Simulation summary

| Formula | Symmetry | System | Functional | Remark | Result |
|---|---|---|---|---|---|
| monoclinic PbCdSe2 | C2/m, No. 12 | In_Pb center (site 1 of 2), 1 out of 12 | DFT-PBEsol | - | calculated gap between filled and empty levels 0.000 eV |
| tetragonal Pb3Sn2S4Se | I4mm, No. 107 | Bi_Sn center (next to 2 S and 4 Se), 1 out of 10 | vdW-DF-cx | - | calculated gap between filled and empty levels 0.000 eV |
| tetragonal Si5CGe4 | I-4, No. 82 | neutral Vac_C center, 40 atoms per supercell | optPBE-vdW | - | calculated gap between filled and empty levels 0.000 eV |
| monoclinic PtRu2NiGe4 | Pm, No. 6 | Au_Ru center (site 1 of 2), doped with 12.5% gold | DFT-HSE06 | doubtful: the moment doesn't fit the electron count, so bands are partly filled on this k-mesh | calculated gap between filled and empty levels 0.000 eV; net spin moment of the cell 1.5 μB; largest spin moment on one atom 0.408 μB |
| hexagonal Y2LuScO6 | P-6m2, No. 187 | Cl_O center (next to 3 Lu), 1 out of 18 | r2SCANh | - | calculated gap between filled and empty levels 0.000 eV |
| Na3Sr3La3O2F16 | P1 | middle pair | HISS | - | calculated gap between filled and empty levels 4.938 eV; net spin moment of the cell 2 μB; largest spin moment on one atom 0.918 μB |
| åkermanite (dicalcium magnesium disilicate) | - | Au_Mg center, 1 out of 4 | DD-PBE0 | - | calculated gap between filled and empty levels 3.862 eV; net spin moment of the cell 1 μB; largest spin moment on one atom 0.452 μB |
| cubic Mn2CoAl | F-43m, No. 216 | Rh_Co center, 1 out of 8 | DFT-HSE06 | doubtful: the moment doesn't fit the electron count, so bands are partly filled on this k-mesh | calculated gap between filled and empty levels 0.000 eV; net spin moment of the cell 64.75 μB; largest spin moment on one atom 3.801 μB |
| triclinic In3Ga9Al12Ge2As22 | P1, No. 1 | closely spaced impurity pair | DFT-r2SCAN | - | calculated gap between filled and empty levels 0.504 eV |
| orthorhombic copper(II) tantalate | Immm, No. 71 | - | DFT-HSE06 | - | calculated gap between filled and empty levels 3.017 eV; largest spin moment on one atom 0.756 μB |
| Ag2CdSnSSe3 | Cm | - | DFT (LDA) | - | calculated gap between filled and empty levels 0.046 eV |
| SrRu2O6 | P-31m | F substituting for O, 1 in 18 | DFT-PBEsol | - | calculated gap between filled and empty levels 0.000 eV |